Calculations on the gas-phase abstraction Ru(CH2CHCH2)2(cod) + H → Ru(cyclo[CH2CH2CHCHCH2CHCHCH])(CH2CHCH2)2 + H2 (cod: 1,5-cyclooctadiene) with ωB97X-D3(BJ) yield an entropy change of the reaction at 298 K and 1 bar of 43.0 J/(mol K) and a ΣZPE(products) − ΣZPE(reactants) of -13.7 kJ/mol.
Calculations on the gas-phase reaction HfCl4 + B(OH)(OSiH3)2 → Hf(OB(OSiH3)2)Cl3 + HCl (second reactant: a molecular model of boron's hydroxyl; surface modeled: silica) with ωB97X-D3(BJ) (remark: the new group bends back onto the metal, which a surface may not allow) yield an entropy change of the reaction at 298 K and 1 bar of -19.3 J/(mol K).
Calculations on the gas-phase reaction Sc(Me-amd)3 → Sc(CH3NC(CH3)NCH2)(Me-amd) + HMe-amd (HMe-amd: N,N'-dimethylacetamidine, Me-amd: N,N'-dimethylacetamidinate) with PBE0-D3(BJ) (remark: not checked against measurements) yield a ΔrS(298 K, 1 bar) of 164 J/(mol K).
Calculations on the gas-phase reaction Al(CH3)3 + SiCl(OSiH3)3 → Al(CH3)2Cl + Si(CH3)(OSiH3)3 (second reactant: a molecular model of a chloride; surface modeled: silica) with ωB97X-D3(BJ) yield an entropy change of the reaction at 298 K and 1 bar of -13.3 J/(mol K).
With ωB97X-D3(BJ), we obtain for the gas-phase conversion of Rh(NH2)2Cl to Rh(NH2)3 via protonolysis by NH3 with release of HCl an entropy change of the reaction at 298 K and 1 bar of -19.3 J/(mol K) and a ΣZPE(products) − ΣZPE(reactants) of -8.1 kJ/mol.
Calculations on Cl + SiH(CH3)3 → HCl + SiH(CH2)(CH3)2 (abstraction, gas phase) with ωB97X-D3(BJ) yield an entropy change of the reaction at 298 K and 1 bar of 40.0 J/(mol K) and a ΣZPE(products) − ΣZPE(reactants) of -18.4 kJ/mol.
Calculations on the gas-phase reaction HfBr(OMe)3 → Hf(OMe)3 + Br with PBE0-D3(BJ) (remark: not checked against measurements) yield an entropy change of the reaction at 298 K and 1 bar of 152 J/(mol K).
With ωB97X-D3(BJ), we obtain for the gas-phase protolysis Pt(CH3)2(cod) + (CH3)3CNH2 → Pt((CH3)3CNH)(CH3)(cod) + CH4 (cod: 1,5-cyclooctadiene) an entropy change of the reaction at 298 K and 1 bar of -48.5 J/(mol K) and a ΣZPE(products) − ΣZPE(reactants) of -1.9 kJ/mol.
Calculations on the bimolecular gas-phase exchange NbH3F2 + SiH4 → NbH4F + SiH3F with ωB97X-D3(BJ) yield an entropy change of the reaction at 298 K and 1 bar of 24.3 J/(mol K) and a ΣZPE(products) − ΣZPE(reactants) of -3.3 kJ/mol.
With ωB97X-D3(BJ), we obtain for the gas-phase protolysis SiCl(NH2)3 + NH3 → Si(NH2)4 + HCl an entropy change of the reaction at 298 K and 1 bar of -24.8 J/(mol K) and a ΣZPE(products) − ΣZPE(reactants) of -5.8 kJ/mol.
With ωB97X-D3(BJ), we obtain for the gas-phase ligand metathesis Mo(N(CH3)2)4 + SiH2I2 ⟶ Mo(N(CH3)2)3I + SiH2IN(CH3)2 an entropy change of the reaction at 298 K and 1 bar of 22.1 J/(mol K) and a ΣZPE(products) − ΣZPE(reactants) of 4.8 kJ/mol.
With ωB97X-D3(BJ), we obtain for the bimolecular gas-phase exchange Hf(CH3O)4 + SiH2Cl2 → Hf(CH3O)3Cl + SiH2ClOCH3 an entropy change of the reaction at 298 K and 1 bar of 10.3 J/(mol K) and a ΣZPE(products) − ΣZPE(reactants) of 4.1 kJ/mol.